- O1 Zn1, substitutional tin impurity at the zinc site adjacent to a missing zinc atom, charge +1, spin 1/2, about C1 symmetry, nucleus: Sn with 5 O at 1.92 to 2.28 Å, part of the defect, 4.41 Å from the atom with the most spin: HSE06 (remark: the isotropic part lacks core polarization) smallest-magnitude principal value of the ¹¹⁹Sn hyperfine tensor 3.89 MHz, A(¹¹⁹Sn) principal value (middle in magnitude) 4.68 MHz, largest-magnitude ¹¹⁹Sn A-tensor principal component 4.93 MHz